Simulation summary

Formula & Space group & Case & Method & Remark & Result \\
\hline
1T-SiTe2 & P-3m1 & - & HSEsol & - & density of states N(E) averaged over approximately E$_{F}$ ± 0.4 eV 0.321 states/eV per atom \\
Al7 Ti6 & R$\bar{3}$m, #166 & neutral missing Ti atom (VTi) (16-fold site), 52-atom cell, Ti-rich & HSE06 & doubtful: it includes the strain energy of another functional's geometry & defect formation energy 2.86 eV \\
In5 Te8 Zn1 & C2, #5 & - & r²SCAN & - & density of states N(E) averaged over approximately E$_{F}$ ± 0.4 eV 0.410 states/eV per atom \\
ordered In$_{0.25}$Ga$_{0.75}$P$_{0.25}$As$_{0.75}$ & Pmm2, #25 & substitutional Be impurity at the Ga site (BeGa) (next to 3 As and 1 P), 1 in 12 & HSE06 & doubtful & energy of substitution 1.12 eV \\
Ga1 Ni4 Ta1(100) & C2/m, #12 & 4.2 Å film & r²SCAN & - & density of states N(E) averaged over approximately E$_{F}$ ± 0.2 eV 0.579 states/eV per atom \\
Cu2GeTe3 & Cc & neutral H interstitial, 36-atom cell & r²SCAN & - & density of states N(E) averaged over approximately E$_{F}$ ± 0.4 eV 0.248 states/eV per atom \\
Au1 Hf1 N1 & - & film, in (010) orientation,, about 10 Å thick (on the ordered crystal's own axes) & PBEsol & - & work function Φ 4.08 eV \\
ordered PbZr$_{0.5}$Ti$_{0.5}$O$_{3}$ & Cm, #8 & substitutional H impurity at the O site (HO) (next to 2 Zr), 1 in 18 & optPBE-vdW & doubtful: it includes the strain energy of another functional's geometry & energy of substitution 4.92 eV \\
Ta3Cr8Ga & P3m1 & Fe substituting for Cr (site 2 of 4), 1 in 24 & PBEsol & - & density of states N(E) averaged over approximately E$_{F}$ ± 0.4 eV 0.832 states/eV per atom \\
C2 N2 Nb1 Zr3(11$\bar{2}$0) & R$\bar{3}$m, #166 & 6.4 Å film & r²SCAN & - & work function Φ 3.21 eV \\
ordered Fe$_{3}$Ga$_{0.2}$Al$_{0.8}$ & P4/mmm, #123 & substitutional Os impurity at the Fe site (OsFe) (site 3 of 6), 6.67% Os & optB88-vdW & - & density of states N(E) averaged over approximately E$_{F}$ ± 0.4 eV 0.793 states/eV per atom; spin polarization ratio near the Fermi energy -29.23 %; total magnetization of the cell 32.3 μB; maximum local spin moment 2.321 μB \\
Nb1 Ru1 Zr3 & R3m, #160 & - & PET-OMAD-S (machine-learned potential) & - & bulk modulus B 121 GPa \\
Co1 Si2 Zr3 & Pnma, #62 & - & SevenNet-l3i5 (machine-learned potential) & - & lowest optical-branch frequency at the BZ center (negative for an imaginary mode) 72.56 1/cm \\
Ge2 V3 W3(10$\bar{1}$0) & R32, #155 & 9.8 Å film & vdW-DF3-opt2 & - & density of states N(E) averaged over approximately E$_{F}$ ± 0.2 eV 0.854 states/eV per atom \\
Ir3 Mo1(10$\bar{1}$0) & P6$_{3}$/mmc, #194 & 9.5 Å film & HSE06 & - & theoretical energy gap 0.00 eV \\
MgPtIn4 & I4/mcm & Ni substituting for Pt, 1 in 4 & SCAN+rVV10 & - & density of states N(E) averaged over approximately E$_{F}$ ± 0.4 eV 0.369 states/eV per atom \\
Co4Ge6SnSi & Cm & - & PBEsol & - & density of states N(E) averaged over approximately E$_{F}$ ± 0.4 eV 0.471 states/eV per atom; formation energy referenced to the Aem2 phases of Co$_{2}$Ge$_{3}$Si and Co$_{2}$Ge$_{3}$Sn 12.82 meV per atom \\
ordered Ga$_{0.25}$Al$_{0.75}$As$_{0.5}$Sb$_{0.25}$P$_{0.25}$ & Pm, #6 & - & r²SCAN & doubtful & electron band mass 0.24 m_0 \\
Cu2In & Cmcm & (001) surface, 6.4 Å film & BEEF-vdW & doubtful & density of states N(E) averaged over approximately E$_{F}$ ± 0.2 eV 0.505 states/eV per atom \\
ordered GeSe$_{0.5}$Te$_{0.5}$(010) & Cm, #8 & 10.1 Å film & HSE06 & - & theoretical minimum direct band gap 1.276 eV \\
Cr1 Mo2 N6 W2 Zr1 & P312, #149 & - & LDA & doubtful: it includes the strain energy of another functional's geometry & formation energy referenced to the P312 phases of ZrW$_{2}$Mo$_{3}$N$_{6}$ and ZrW$_{2}$Cr$_{3}$N$_{6}$ 14.19 meV per atom \\
Cr5 V1(010) & Cmmm, #65 & 18.0 Å film & HSE06 & - & theoretical energy gap 0.00 eV \\
Al1 Au4 Mg1 Zn2(10$\bar{1}$0) & R$\bar{3}$m, #166 & 3.9 Å film & PBEsol+D3(BJ) & - & work function Φ 4.27 eV \\
Co2 Ni1 O4 & I4$_{1}$/amd, #141 & - & PBEsol & - & density of states N(E) averaged over approximately E$_{F}$ ± 0.4 eV 0.619 states/eV per atom; spin polarization ratio near the Fermi energy -55.27 %; maximum local spin moment 1.211 μB \\